When indium zinc oxide (amorphous, 2 In per 1 Zn) (in the absence of defects) is calculated with r2SCAN ΔSCF (remark: such values missed their lab check; a learned potential made the glass), the sample-minus-crystalline ZnO shift in the mean O 1s − Zn 2p binding-energy difference, max over 8 quenched samples is -0.42 eV and the 1σ spread of the change in the mean binding energy difference (O 1s − Zn 2p) across 8 quenched samples is 0.07 eV.